{"compound": "gas-phase dissociative ionization e⁻ + La(OMe)3 → La(OMe)2⁺ + OCH3 + 2 e⁻", "method": "CCSD(T)//ωB97X-D3(BJ)", "remark": "not checked against measurements", "thermodynamic threshold energy at 0 K [eV]": 9.44}
{"compound": "iPrOH adsorbed on bare In0.5Ga0.5As(110)", "system": "associative (non-dissociative) adsorption at 0.69 nm⁻²", "method": "r2SCAN+rVV10", "remark": "this method missed its lab check; the alloy is an ordered stand-in", "electronic adsorption energy ΔE_ads, exothermic negative [eV]": -1.14}
{"compound": "sapphire (aluminium oxide)", "system": "substitutional magnesium impurity at the aluminum site, μ_tot(q = 0) = 1 μB, μ_tot(q = -1) = 0 μB", "method": "DD-r2SCAN", "remark": "such values missed their lab check", "effective phonon energy at charge 0, 0/-1 configuration coordinate [meV]": 59, "ΔE_rel at q = -1, initial geometry q = 0 [eV]": 1.73, "SHR in charge state -1, from the geometry of charge state 0": 25, "effective phonon energy at charge -1, 0/-1 configuration coordinate [meV]": 64, "spectral width of the emission at T = 0 K (e⁻ capture, initial q = 0) [eV]": 0.83}
{"compound": "cubic yttrium(III) oxide", "space_group": "Ia-3", "system": "complex formed by a substitutional zirconium impurity at the yttrium site and a native oxygen interstitial, charge 0, spin 1/2, on the Y site with 6 O at a mean 2.28 Å, about C1 symmetry, nucleus: O with 1 Zr at 2.15 Å and 3 Y at 2.22 to 2.34 Å, 2.51 Å from the atom with the most spin", "method": "r2SCAN on HSE06 geometries", "remark": "this charge is never the stable one; in a test radical the isotropic part was over 25% off the all-electron value", "¹⁷O Fermi contact term [MHz]": -4.93, "anisotropic part b of the ¹⁷O hyperfine interaction (A∥ = a_iso + 2b) [MHz]": -4.47}
{"compound": "bare Si(100), with buckled dimers (p(2×2))", "system": "one impact of a neutral 25 eV Br atom, incident along the normal, on a line that passes 1.79 Å from Si at the top and 0.84 Å from Si 1.4 Å below the top, slab at 0 K, depths below the host's highest atom, negative above it", "method": "r2SCAN molecular dynamics", "remark": "one trajectory, not a mean", "slab kinetic energy at 1.1 fs [eV]": 0.00, "slab kinetic energy at 9.1 fs [eV]": 0.01, "slab kinetic energy at 17 fs [eV]": 0.03, "slab kinetic energy at 24.8 fs [eV]": 0.08, "slab kinetic energy at 32.6 fs [eV]": 0.23, "slab kinetic energy at 38.5 fs [eV]": 1.64}
{"compound": "alpha-quartz silicon dioxide", "system": "complex formed by a substitutional zirconium impurity at the silicon site and lithium at an interstitial site, charge 0, spin 1/2, about C2 symmetry, nucleus: Li with 4 O at 1.82 to 2.00 Å and 1 Si at 2.59 Å, part of the defect, 2.91 Å from the atom with the most spin", "method": "PBEsol on HSE06 geometries", "a_iso(⁷Li) [MHz]": 13.1, "anisotropic ⁷Li hyperfine constant b (A∥ = a + 2b) [MHz]": 0.69, "⁷Li quadrupolar coupling constant CQ [MHz]": -0.15, "net unpaired spin inside the atomic Voronoi polyhedron [electrons]": 0.009}
{"compound": "RhF₆ on Al/Rh(111) at an Al precoverage of 11.9 atoms/nm²", "system": "simulation cell of 1.01 nm² in the surface plane", "method": "RPBE//rev-vdW-DF2", "remark": "the same calculation in rev-vdW-DF2 missed its lab check on clean surfaces; it may split as it lands; the search may have missed a lower arrangement of the layer", "adsorbate binding energy (negative = attractive) [eV]": -7.56, "change in adsorbate binding energy from the clean surface (positive = weakened, negative = strengthened) [eV]": -4.50}
{"compound": "the reaction Pt(CH3)3(Cp)* + H* → Pt(CH3)3* + CpH* on Pt(111)", "method": "optB88-vdW//rev-vdW-DF2", "remark": "this method puts whole depositions too far uphill", "ΔrE for separately adsorbed species [eV]": -2.32}
{"compound": "palladium at the coincidence-lattice interface of molybdenum (110) with the oxygen-terminated (0001) face of α-quartz SiO₂", "system": "areal solute density 1/1.19 nm⁻², commensurate 17:6 surface cells, θ = 4.7°, ε(SiO₂) = -0.9%, -4.3%", "method": "DFT (r2SCAN)", "remark": "not checked against measurements; an idealized interface, with no sites tried inside the SiO2; the partner has distorted", "E_seg,min (from a bulk Mo substitutional site, negative if bound) [eV]": -1.71}
{"compound": "hydroxylated (-111) surface of monoclinic ZrO₂ with 4.5 bridging OH groups per nm²", "system": "band of the antisymmetric Hf-O stretch of O bonded to Hf and Zr (mixed with the Zr-O stretch of O bonded to Hf and Zr; antisymmetric Zr-O stretch of O bonded to Hf and three Zr; 2 modes per cell) at the reacting site after the step O-H* + O-HfCl3* → (O)2HfCl2* + HCl (earlier: HfCl4 binds at O-H and loses Cl as HCl), lateral cell size 1.3 nm²", "method": "r2SCAN+rVV10", "remark": "such values missed their lab check in r2SCAN+rVV10; the product may have lower forms; less sure, as it couples to atoms that were held", "harmonic vibrational frequency (intensity-weighted average) [cm^-1]": 554, "harmonic band position after H → D exchange [cm^-1]": 553}
{"compound": "zircon-type hafnium orthosilicate", "system": "complex formed by a substitutional boron impurity at the silicon site and hydrogen at an interstitial site, charge +1, spin 1/2, about C1 symmetry, nucleus: B with 4 O at 1.41 to 1.58 Å, part of the defect, 1.55 Å from the atom with the most spin", "method": "DD-PBE0 on HSE06 geometries", "isotropic ¹¹B hyperfine coupling constant [MHz]": -19.4, "¹¹B anisotropic hyperfine constant b (A∥ = a + 2b) [MHz]": 3.47, "CQ(¹¹B) [MHz]": -1.44, "net unpaired spin inside the atomic Voronoi polyhedron [electrons]": -0.014}
{"compound": "indium zinc oxide (amorphous, 1 In per 1 Zn)", "system": "Zn atom (bonded to 4 O; 2.56 Å from the defect) at interstitial H (charge -1; as a hydroxyl; nearest metals Zn at 2.6 Å, Zn at 2.6 Å, In at 2.7 Å, In at 2.7 Å and Zn at 3.0 Å)", "method": "DFT (r2SCAN)", "remark": "not checked against measurements; a learned potential made the glass; it may ionize in a larger cell; metals trap two of the electrons, and in HSE06 such forms are almost never as stable as charge +1; includes a lasting rearrangement of the glass; without the cell's charged background, about 0.2 eV higher per unit of positive charge; with the core hole its sign may differ", "ΔEB(Zn 1s, initial state) with respect to the pristine-film Zn average [eV]": 0.36, "initial-state Zn 1s core-level shift (CLS) from the same atom's binding energy in the pristine structure [eV]": 0.26}